Simulation summary

At the r²SCAN+rVV10 level, Cu2SnTe2Se (Imm2) shows a smallest principal plasma frequency of 1.13 eV, an ω_p (maximum over directions) of 1.70 eV, a ħω_p,a of 1.70 eV, a plasma frequency along the b axis of 1.13 eV, a plasma frequency for light polarized along c of 1.25 eV and a Fermi velocity (RMS average) of 3.63 10⁵ m/s.

According to r²SCAN, orthorhombic Li6Sr5 (Cmmm, No. 65) has a smallest principal plasma frequency of 3.42 eV, an ω_p (maximum over directions) of 4.31 eV, a ħω_p,a of 4.31 eV, a plasma frequency along the b axis of 3.49 eV, a plasma frequency for light polarized along c of 3.42 eV and a Fermi velocity (RMS average) of 5.25 10⁵ m/s.

At the r²SCAN level, cubic CaSc3AsSe3 (Pm-3m, No. 221) shows a smallest principal plasma frequency of 4.17 eV, an ω_p (maximum over directions) of 4.17 eV, a ħω_p,a of 4.17 eV, a plasma frequency along the b axis of 4.17 eV, a plasma frequency for light polarized along c of 4.17 eV and a Fermi velocity (RMS average) of 5.85 10⁵ m/s.

According to r²SCAN, cubic Ta6RhAu (Pm-3, No. 200) has a smallest principal plasma frequency of 3.18 eV, an ω_p (maximum over directions) of 3.18 eV, a ħω_p,a of 3.18 eV, a plasma frequency along the b axis of 3.18 eV, a plasma frequency for light polarized along c of 3.18 eV and a Fermi velocity (RMS average) of 3.01 10⁵ m/s.